{"compound": "YbRu2As2", "space_group": "I4/mmm, #139", "method": "r2SCAN meta-GGA", "energy of formation [eV/atom]": -0.76}
{"compound": "CaMgSi2P4", "space_group": "I-4, #82", "method": "r2SCAN meta-GGA", "energy of formation [eV/atom]": -0.61}